DFT results

Sr2OTe (space group Cmcm) was studied in SevenNet-0+D3(BJ) (machine-learned potential), where its formation energy equals -2.26 eV atom⁻¹. Within MS-PBEl, BaAsF (space group Cmcm) (remark: doubtful: it includes the strain energy of another functional's geometry) is found to have a formation energy of -2.35 eV atom⁻¹. LaC8 (space group P6/mmm) was studied in r²SCAN+D3(BJ), where its formation energy equals -0.15 eV atom⁻¹. GaV2C MAX phase was studied in rev-vdW-DF2 (remark: doubtful: it includes the strain energy of another functional's geometry), where its formation energy equals -0.56 eV atom⁻¹. CuBa2AsO (space group P2_1/m) was studied in AM05 (remark: doubtful: it includes the strain energy of another functional's geometry), where its formation energy equals -1.36 eV atom⁻¹. Zn2Sn2P2BiSb (space group P1) was studied in rev-vdW-DF2 (remark: doubtful: it includes the strain energy of another functional's geometry), where its formation energy equals -0.06 eV atom⁻¹. HgAg2GeS3Te (space group Cm) was studied in HSE06 hybrid DFT, where its formation energy equals -0.27 eV atom⁻¹. Within r2SCAN meta-GGA, IrYO4 (space group P2_1/c) is found to have a formation energy of -2.10 eV atom⁻¹. LaO2 (space group Immm) was studied in r2SCAN meta-GGA, where its formation energy equals -3.07 eV atom⁻¹. Within DFT (PBEsol), Ni2PtMo (space group I4/mmm) is found to have a formation energy of -0.16 eV atom⁻¹. Sn4Cu2Au (space group R-3m) was studied in r²SCAN+D3(BJ) (remark: doubtful: it includes the strain energy of another functional's geometry), where its formation energy equals -0.01 eV atom⁻¹. Within r2SCAN meta-GGA, W4NbS8Se2 (space group Cm) (remark: doubtful: it includes the strain energy of another functional's geometry) is found to have a formation energy of -0.92 eV atom⁻¹. Sr2Sc2CuAgTe6 (space group Amm2) was studied in WC (remark: doubtful: it includes the strain energy of another functional's geometry), where its formation energy equals -1.11 eV atom⁻¹. VMn5Ga4 (space group P4/mmm) was studied in DFT-LDA (remark: doubtful: it includes the strain energy of another functional's geometry), where its formation energy equals -0.07 eV atom⁻¹. A sheet of Bi2PoSe2 (space group R3m) (1 layer) was studied in PET-MAD-S 1.6+D3(BJ) (machine-learned potential), where its formation energy equals -0.28 eV atom⁻¹. Within DFT (PBEsol), MoTi3C4 (space group I4/mmm) is found to have a formation energy of -0.76 eV atom⁻¹.